Crystal; Symmetry; Case; Theory; Remark; Result; measured
Zr4NO; I41md; -1% uniaxial strain along [001]; r2SCAN; -; mean atomic volume 16.0 Å³ per atom; -
InSbTe3; P3m1; -; r2SCAN+D3(BJ); -; calculated energy gap 0.00 eV; -
SiP4Se7; P-3m1; -; optB88-vdW; -; calculated direct band gap 0.288 eV; -
Co3Ni; P-6m2; at 8 GPa; WC; -; magnetization M 1.34 μ_B/atom; -
rock-salt ZnO; -; +0.75% uniaxial strain along [001]; HSE06; -; "calculated density 6.908 g/cm3; mean NN distance 2.131 Å; minimum first-shell coordination distance d_min of O 2.131 Å; longest O bond length in the first coordination shell 2.153 Å; average transverse strain -0.274 %"; unstrained ZnO (rock salt, Fm-3m): density 6.91 g/cm³
UNi5Si3; P4/mmm; -; HSE03; -; calculated energy gap 0.00 eV; -
CaPb2Te3; P-3m1; -; HSE06; -; "C33 62.44 GPa; C44 36.78 GPa; ν_H 0.250; polycrystalline P-wave velocity 3.301 km s⁻¹; speed of sound (shear waves, polycrystal) 1.905 km s⁻¹; Debye temperature derived from elastic moduli 194.2 K"; -
Sr2CaMgCl8; Cmmm; +1% biaxial strain in the (100) plane; MN12-SX; -; calculated direct band gap 5.779 eV; -
Mn2Ga5; P4/mbm; -1.5% biaxial strain in the (001) plane; r2SCAN; -; out-of-plane strain ε_⊥ for the (001) orientation 0.445 %; -
Au9InSn2; P-6m2; -; optB88-vdW; -; near-Fermi-level density of states (DOS, window half-width ≈ 0.4 eV) 0.340 states/eV per atom; -
Ga8Te5Se3; Pm; Pm order with 47% unlike pairs; HSE06+D3; doubtful: the cell may not be fully relaxed; mean atomic volume 28.4 Å³ per atom; -
AgZrPd2; P63/mmc; -; PET-OMAD-S (machine-learned potential); -; enthalpy of formation -0.43 eV atom⁻¹; -
WCr4Mo2; R-3m; -; r2SCAN; -; near-Fermi-level density of states (DOS, window half-width ≈ 0.2 eV) 0.609 states/eV per atom; -
Ta3Ir2PdGaAlIn; Pm; -0.75% uniaxial strain along [001]; OFR2; -; near-Fermi-level density of states (DOS, window half-width ≈ 0.2 eV) 0.458 states/eV per atom; -
MnPtNi2; P4/mmm; at 2.5 GPa; HSE06; -; mean atomic volume 13.1 Å³ per atom; -
TaNi2P2; P-3m1; -; SevenNet-l3i5 (machine-learned potential); -; "C44 72.59 GPa; ν_H 0.385; polycrystalline P-wave velocity 5.213 km s⁻¹; speed of sound (shear waves, polycrystal) 2.251 km s⁻¹; Debye temperature derived from elastic moduli 316.5 K"; -
Ca2Ir4ZnSi3; P-4m2; -; PET-OMAD-S (machine-learned potential); -; mean atomic volume 16.7 Å³ per atom; -
ThSnS3; P2_1/m; -; MACE-MPA-0 (machine-learned potential); -; enthalpy of formation -1.33 eV atom⁻¹; -
TeSe3O; P1; +4.5% uniaxial strain along [010], other dimensions held; PBEsol; doubtful; reciprocal of the direction-averaged inverse hole effective mass 0.810 m_0; -
Zn3HfRh8; P3m1; -; r2SCAN+SOC; -; enthalpy of formation -0.18 eV atom⁻¹; -
CuGaSi2O6; R3; +1% biaxial strain in the (0001) plane; LDA; -; "energy difference ΔE with respect to the unstrained lattice 2.716 meV/atom; average of the two in-plane principal stresses (tension taken as positive) 5.318 GPa"; -
KBaAs; F-43m; -; LDA; -; electron effective mass m* 0.23 m_0; -
CrFe2Al; P4/mmm; -; PET-OMat-S (machine-learned potential); -; lowest q = 0 optical phonon frequency ν_opt (minus sign if imaginary) 203.6 1/cm; -
cubic SrSnO3; Pm-3m; +1.5% biaxial strain in the (111) plane; LDA (VWN); -; calculated energy gap 1.00 eV; unstrained SrSnO3 (perovskite, Pnma): optical gap 4.06 eV